Simulation summary

HISS run on Si vacancy holding 3 added H near the SiO2-on-Si(001) interface (model 2), in the silicon, 2.7 Å away from interface 1 (remark: one site in one model; one charge is only metastable; includes a wider rearrangement of the stack; the same calculation in HSE06 missed its lab check) finished: (0/-1) charge transition level above the Si VBM = 1.51 eV
rev-vdW-DF2//r2SCAN+rVV10 run on β-Si3N4(0001) slab with 6.0 NH2 and 6.0 NH surface sites per nm², reaction B-N-H* + AlMe3 → B-N-AlMe2* + CH4 (next cycle's ligand exchange; following N-H* + BCl3 → N-BCl2* + HCl and then N-BCl2* + NH3 → N-BCl(NH2)* + HCl and then N-BCl(NH2)* + NH3 → N-B(NH2)2* + HCl; the grafted B is bonded to one NH of the surface), in-plane supercell area of 1.50 nm² (remark: not checked against measurements) finished: initial-state adsorption energy ΔE_ads (negative if energetically favourable) = -1.33 eV, energy of reaction ΔEr (reactants and products both separated) = -1.78 eV, reaction energy from separated reactants to separated products at the most favorable site found = -1.89 eV, ΔE (separated reactants → adsorbed products, before desorption) = -1.87 eV, ΔE_des (gaseous product) = 0.09 eV
r²SCAN run on diffusion of the interstitial F along the (114)[1-10] symmetric tilt grain boundary in C11b MoSi2 (remark: not checked against measurements; some host atoms leave their sites in the lowest form) finished: segregation energy referenced to the identical defect in bulk MoSi2 (negative values favor segregation) = -3.27 eV
r2SCAN with semicore states run on amorphous In-Ga-Zn oxide (In:Ga:Zn = 2:3:1), O atom (bonded to 2 In and 2 Ga at 1.88 to 2.26 Å), defect-free, quenched sample 3 (remark: such values missed their lab check; a learned potential made the glass) finished: ¹⁷O quadrupole coupling constant (C_Q) = 2.99 MHz
r2SCAN+rVV10 on rescaled r2SCAN geometries run on titanium aluminum nitride (TiAlN2) [#141], Br at a vacancy trap on the N sublattice, Br with 3 Al, 3 Ti, 10 N neighbours, energy includes forming the N vacancy, reference states Br2 gas for the impurity and pure N for the removed atom (remark: not checked against measurements) finished: heat of solution without zero-point correction = 7.91 eV, zero-point-corrected dissolution energy (zero-point term from r²SCAN) = 7.95 eV
LDA run on cubic rocksalt (B1) Al0.75Sc0.25N with zinc and titanium substituting 8.33% and 8.33% of the cations, respectively, zero external stress, random alloy modelled by one Al28Sc12Ti4Zn4N48 SQS (remark: the same calculation in r2SCAN+rVV10 missed its lab check) finished: E − Ewz = 13.5 meV per formula unit
rev-vdW-DF2 run on SiIN(C(CH3)(NCH3))(CH3) on Co/Si-terminated CoSi2(110) finished: closest N(ads)–Si(surf) contact = 1.76 Å, closest C(ads)–Si(surf) contact = 2.02 Å, closest Si(ads)–Co(surf) contact = 2.16 Å, shortest bond from adsorbate Si to surface Si = 2.52 Å, r_max(C–N), adsorbate-internal bonds = 1.49 Å, d(C–C) in the adsorbate = 1.53 Å
DD-RSH-CAM run on ferroelectric lithium metatantalate, substitutional Pt impurity at the Ta site (PtTa) (remark: spin-orbit coupling matters here, and is left out; less sure for a partly filled d or f shell) finished: (-/2-) thermodynamic transition level above the valence band edge = 4.78 eV, (-/2-) thermodynamic transition level below the conduction band edge = 1.76 eV, (2-/3-) thermodynamic transition level above the valence band edge = 5.09 eV, (2-/3-) thermodynamic transition level below the conduction band edge = 1.45 eV